First-principles data

| formula | space group | case | method | remark | ionisation energy [eV] |
|---|---|---|---|---|---|
| As2Se3 | P-3m1, #164 | two-dimensional (2D) nanosheet, thickness of 3 layers | PBEsol+D3(BJ) | doubtful: the k-points may have missed a band edge, or a crossing of bands | 5.0 |
| Ni2Ge3O8 | C2/m, #12 | (100) face, 14.1 Å thick film | r²SCAN | - | 5.5 |
| BSe | - | Al substituting for B in a sheet, 1 in 32 | r²SCAN | - | 5.8 |
| Ag2BaSiSe2Te2 | C2, #5 | (100) face, 3.7 Å thick film | vdW-DF-cx | - | 5.2 |
| SrHN | I4mm, #107 | (110) face, 10.6 Å thick film | r²SCAN+SOC | - | 2.4 |
| Cd4MgSe2Te3 | R3m, #160 | (11-20) face, 8.9 Å thick film | optB86b-vdW | - | 5.6 |
| RhKTe2 | R3m, #160 | (11-20) face, 10.2 Å thick film | MVS | - | 3.6 |
| Cs2CaCdI6 | P-3m1 | (10-10) surface, 14.3 Å film | GGA-PBEsol | - | 5.5 |
| In2S3 | - | sheet | vdW-DF2 | - | 7.1 |
| Zn2Pb3S5 | C2/m, #12 | (010) face, 4.1 Å thick film | HSE | - | 5.9 |
| AlRbPH | P6_3mc, #186 | (11-20) face, 4.0 Å thick film | HSE03 | - | 4.0 |
| Sn2PbS2Se | Cmc2_1, #36 | (110) face, 17.0 Å thick film | GGA-PBEsol | doubtful: the cells may differ in a second way, such as a distortion that only some of them made, so their differences needn't come from the stated change | 4.5 |
| HfGeO4 | P4/nbm | (100) surface, 7.6 Å film | r²SCAN | - | 7.8 |
| ScLuY2O6 | P-6m2, #187 | (11-20) face, 5.4 Å thick film | HSEsol+SOC | - | 5.3 |
| CrCa2N3 | P-1, #2 | (100) face, 4.7 Å thick film | r²SCAN | - | 2.7 |
| CaHSBr | P6_3mc, #186 | (11-20) face, 4.3 Å thick film | r²SCAN | - | 7.2 |